We ran r2SCAN on LiHg2InS4(001) surface in I-42m, no. 121 and found that its ionization energy is 6.17 eV.
We ran r2SCAN+rVV10 on BiRh3S6(0001) surface in P-31c, no. 163 and found that its ionization energy is 4.29 eV.
When CdIn4P4Se(11-20) surface in R3m, no. 160 is calculated with r2SCAN+rVV10, the ionization energy is 5.47 eV.
When Zr3SeS5(010) surface in Pmn2_1, no. 31 is calculated with r2SCAN+rVV10, the ionization energy is 6.63 eV.
When MgSiN2(100) surface in P4_12_12, no. 92 is calculated with r2SCAN+rVV10, the ionization energy is 5.09 eV.
We ran r2SCAN+U on MgNiO2(10-14) surface in R-3m, no. 166 and found that its ionization energy is 4.98 eV.
When α-Ba2ZrF8(100) surface is calculated with r2SCAN+rVV10, the ionization energy is 7.60 eV.
When the (0001) facet of ilmenite (FeTiO3) is calculated with r2SCAN, the ionization energy is 4.02 eV.
When Ca3Ag4I10(001) surface in C2/m, no. 12 is calculated with r2SCAN, the ionization energy is 6.49 eV.
We ran r2SCAN on delafossite AgScO2(01-12) surface and found that its ionization energy is 5.43 eV.
We ran r2SCAN on Cu2AuPSe4(101) surface in I-42m, no. 121 and found that its ionization energy is 5.00 eV.
When NH4ZnF3(110) surface in P-4m2, no. 115 is calculated with r2SCAN+rVV10, the ionization energy is 7.87 eV.